At the r²SCAN with HSE06 band edges level, Li on Ca's site in Ca2MgWO6 in P21/c (in the growth that favours it most) shows a formation energy at the VBM for charge state +1 of 1.38 eV, a formation energy at the VBM for charge state 0 of 1.91 eV and a formation energy at the VBM for charge state -1 of 3.19 eV.
According to r²SCAN with HSE06 band edges, Y at the Ba position in BaPt$_2$S$_3$ in P4$_1$2$_1$2 (in the growth that favours it most) has a formation energy at the VBM for charge state +1 of 0.95 eV and a formation energy at the VBM for charge state 0 of 2.97 eV.